{"formula": "Mg3O8SnZn3", "sg": "#12", "xc": "rigid-ion Morse (force field)", "B0 [GPa]": 137}
{"formula": "BeMgSe2", "sg": "#115", "xc": "DFT (LDA)", "B0 [GPa]": 65}
{"formula": "Ba2GaO6Sb", "sg": "#225", "xc": "DFT-PBEsol", "B0 [GPa]": 153}
{"formula": "Mg6NTl2", "sg": "#225", "xc": "DFT-HSE06", "B0 [GPa]": 51}
{"formula": "CoInNiSc", "sg": "#216", "xc": "DFT-HSE06", "B0 [GPa]": 111}
{"formula": "Al2Pd3RhTa2", "sg": "#107", "xc": "PET-OMAD-S (machine-learned potential)", "B0 [GPa]": 192}
{"formula": "MgPbSSe", "sg": "#123", "xc": "DFT-HSE06", "B0 [GPa]": 59}
{"formula": "AlB4Ti", "sg": "#191", "case": "1/1 superlattice", "xc": "DFT-PBEsol", "B0 [GPa]": 222}